Simulation summary

Task: estimate the r2SCAN result for V2W3C2N3 in Pm, no. 6.
Answer: density of states within about 0.2 eV of the Fermi level 0.182 states/eV per atom

Task: estimate the r2SCAN result for LaVO2S in P4/mmm, no. 123 (8 GPa).
Answer: density of states within about 0.2 eV of the Fermi level 0.412 states/eV per atom and spin polarisation near the Fermi level 74.75 %

Q: What does LDA give for TiZrTe4 in P2/m (+2.4% uniaxial strain along [010])?
A: The density of states within about 0.2 eV of the Fermi level is 0.381 states/eV per atom.

Q: What does LDA give for Hf3V2N5 in R-3m, no. 166 (biaxially strained by +3% in the (0001) plane)?
A: The density of states within about 0.2 eV of the Fermi level is 0.546 states/eV per atom.

Task: estimate the PBEsol result for Pd2AgLi in Fm-3m, no. 225 (lattice fixed to that of Pd2AgCu) (remark: doubtful).
Answer: density of states within about 0.2 eV of the Fermi level 0.357 states/eV per atom

Task: estimate the PBEsol+D3(BJ) result for MgTl2As2 in R-3m.
Answer: density of states within about 0.2 eV of the Fermi level 0.229 states/eV per atom

Task: estimate the r2SCAN+SOC result for WMoN2 in Pmm2, no. 25 (ε_[100] = +0.75%, uniaxial).
Answer: density of states within about 0.2 eV of the Fermi level 0.522 states/eV per atom and mean Fermi velocity 5.306 10⁵ m/s

Task: estimate the PBE result for Cd4SSeTe2 in C2/m, no. 12.
Answer: density of states within about 0.2 eV of the Fermi level 0.281 states/eV per atom

Q: What does WC give for B2 WMo (6 GPa)?
A: The density of states within about 0.2 eV of the Fermi level is 0.510 states/eV per atom and the mean Fermi velocity is 6.567 10⁵ m/s.

Task: estimate the PBE result for Ru3Al in Immm, no. 71.
Answer: density of states within about 0.2 eV of the Fermi level 0.957 states/eV per atom, mean Fermi velocity 3.108 10⁵ m/s, Drude plasma energy (mean over directions) 5.022 eV and resistivity times mean free path, ρλ (mean over directions) 7.754 10⁻¹⁶ Ω m²

Task: estimate the PBE+D3(BJ) result for Si5C3 in R3m, no. 160 (1 GPa).
Answer: density of states within about 0.2 eV of the Fermi level 0.289 states/eV per atom

Task: estimate the PBEsol result for SnZn3O4 in P4/mmm, no. 123.
Answer: density of states within about 0.2 eV of the Fermi level 0.099 states/eV per atom

Task: estimate the PBEsol result for Cu3PSb in P3m1, no. 156 (2 GPa).
Answer: density of states within about 0.2 eV of the Fermi level 0.524 states/eV per atom

Q: What does LDA give for Sn2Si3C4Ge in R3m, no. 160 (biaxially strained by +1% in the (0001) plane)?
A: The density of states within about 0.2 eV of the Fermi level is 0.091 states/eV per atom, the energy relative to the unstrained cell is 2.954 meV/atom and the mean in-plane stress, positive in tension is 3.348 GPa.

Q: What does PBEsol give for ScNbH2 in Pmmm?
A: The density of states within about 0.2 eV of the Fermi level is 0.460 states/eV per atom and the mean Fermi velocity is 3.229 10⁵ m/s.

Task: estimate the r2SCAN result for In in I-43d, no. 220 (biaxially strained by -1% in the (001) plane) (remark: doubtful: the k-mesh, or the interpolation on it, may be too coarse).
Answer: density of states within about 0.2 eV of the Fermi level 0.470 states/eV per atom

Task: estimate the PBE result for Pt2GeSi in Pmc21 (-1% biaxial strain in the (001) plane) (remark: doubtful: the k-mesh, or the interpolation on it, may be too coarse).
Answer: density of states within about 0.2 eV of the Fermi level 0.242 states/eV per atom

Q: What does r2SCAN give for Hf2SnSe6 in Immm, no. 71 (4 GPa)?
A: The density of states within about 0.2 eV of the Fermi level is 0.380 states/eV per atom.

Task: estimate the LDA result for CuO in P4_2/mmc, no. 131 (ε_biax = -2.25% in the (001) plane, all other strains zero).
Answer: density of states within about 0.2 eV of the Fermi level 0.551 states/eV per atom, mean Fermi velocity 3.079 10⁵ m/s, energy relative to the unstrained cell 12.15 meV/atom and mean in-plane stress, positive in tension -8.298 GPa

Q: What does r2SCAN give for bct Sn in I4/mmm, no. 139 (ε_[100] = -3.6%, uniaxial)?
A: The density of states within about 0.2 eV of the Fermi level is 0.521 states/eV per atom, the mean Fermi velocity is 15.72 10⁵ m/s and the uniaxial stress, positive in tension is -1.144 GPa.

Task: estimate the PBE result for PtCdInZn in P4mm, no. 99.
Answer: density of states within about 0.2 eV of the Fermi level 0.247 states/eV per atom and mean Fermi velocity 10.25 10⁵ m/s

Task: estimate the LDA (VWN) result for a nanosheet of TaMoSe4 (ΔL/L0 = +2% along the in-plane direction orthogonal to a shortest lattice vector, other dimensions clamped).
Answer: density of states within about 0.2 eV of the Fermi level 0.567 states/eV per atom

Q: What does PBEsol give for Ag2In in Cm, no. 8?
A: The density of states within about 0.2 eV of the Fermi level is 0.250 states/eV per atom.

Q: What does LDA give for Cr2PBr2I in Pmm2 (spins alternating (010) planes)?
A: The density of states within about 0.2 eV of the Fermi level is 0.478 states/eV per atom, the spin polarisation near the Fermi level is -6.22 % and the largest spin moment on one atom is 2.753 μB.